Simulation summary

formula; system; method; remark; result
decomposition step of surface-bound cyclic C(CH)CHCHCHCH to cyclic C(C)CHCHCHCH plus adsorbed H on Ir(111); -; harmonic transition-state theory on r2SCAN+rVV10//rev-vdW-DF2; the same calculation in rev-vdW-DF2 missed its lab check on barriers; "log10 of the forward rate constant in s⁻¹ (200 °C) 8.0; log10 of the forward rate constant in s⁻¹ (300 °C) 8.9; log10 of the forward rate constant in s⁻¹ (400 °C) 9.6; log10 of the backward rate constant in s⁻¹ (300 °C, per site at unit coverages) 7.4"
(0001) surface of β-Si3N4 with NH2 and NH coverages of 6.0 and 6.0 nm⁻²; "O atom (in C9H21O3Ti; bonded to C and Ti; one of 3 alike) of the adsorbed product of the step N-H* + Ti(OiPr)4 → N-Ti(OiPr)3* + iPrOH, coverage 0.67 per nm²"; r2SCAN ΔSCF on r2SCAN+rVV10 geometries; "not checked against measurements; the product may have lower forms"; "core-level O 1s binding-energy shift (relative to O bonded to C and Ti in gaseous Ti(OiPr)4) -1.11 eV; initial-state part of the O 1s shift (relative to O bonded to C and Ti in gaseous Ti(OiPr)4) -0.30 eV; final-state (screening) part of the O 1s shift (relative to O bonded to C and Ti in gaseous Ti(OiPr)4) -0.81 eV"